Calculations on Fr2RbAgF6 (space group Fm-3m) with HSE06 yield a calculated band gap of 3.10 eV.

With r2SCAN, we obtain for Mn4GeC2As (space group P-6m2) a resistivity times mean free path along worst axis of 32.0 ×10⁻¹⁶ Ω m².

With r2SCAN, we obtain for YSc2Au4Zn (space group R-3m) a calculated band gap of 0.00 eV.

Calculations on CsRbSiSeS2 (space group C2/m) with r²SCAN+rVV10 shifted to the HSE06 gap yield a refractive index at 589 nm (along b) of 1.91, a refractive index at 589 nm (at 22° from c) of 2.01 and a refractive index at 589 nm (at 15° from a) of 2.05.

With r²SCAN shifted to the HSE06 gap, we obtain for Cu3In3O8 (space group P21/c) a refractive index at long wavelengths of 2.48, an electronic permittivity of 6.13, a refractive index at 589 nm of 3.81, a birefringence at long wavelengths of 0.172, a birefringence at 589 nm of 1.586 and an onset of direct absorption at 1 per μm of 2.04 eV.

Calculations on defect chalcopyrite cadmium gallium telluride (space group I-4) with r²SCAN+rVV10 yield a field gradient Vzz (Cd) of 1.12 ×10²¹ V/m², a field gradient's asymmetry (Cd) of 0.00, a field gradient Vzz (Te) of -27.4 ×10²¹ V/m² and a field gradient's asymmetry (Te) of 0.69.

With r2SCAN, we obtain for Pd2InSe3 (space group P-3m1) an absorption of a small sphere in water (400 to 700 nm) of 17 μm²/μm³ and an absorption of a small sphere in water (700 to 1350 nm) of 6.1 μm²/μm³.

Calculations on RbKZn2As2 (space group P-3m1) with r²SCAN+rVV10 yield a formation energy of -0.58 eV per atom.

Calculations on C14H19NO5 (space group P1) with r²SCAN+rVV10 yield a shear modulus of 6.1 GPa, a Young's modulus of 15.6 GPa, a Poisson ratio of 0.28, a density of 1.37 g/cm³, a hydrostatic bulk modulus of 11.2 GPa and a universal anisotropy index of 1.9.

With r2SCAN, we obtain for RaPb3F8 (space group I4/mmm) an energy above hull of 12 meV/atom, a cohesive energy of 4.34 eV/atom, a density of 7.55 g/cm³ and a formation energy with spin-orbit coupling of -2.826 eV/atom.

With r²SCAN+rVV10, we obtain for Mg3HgCl8 (space group R-3m) an energy above hull of 22 meV/atom, a cohesive energy of 3.25 eV/atom, a density of 3.34 g/cm³ and a formation energy with spin-orbit coupling of -1.858 eV/atom.

With r2SCAN, we obtain for Na2Li3IrO6 (space group C2/m) a nearest neighbours (Ir–O) of 1.90 Å, a nearest neighbours (Li–O) of 2.01 Å and a nearest neighbours (Na–O) of 2.28 Å.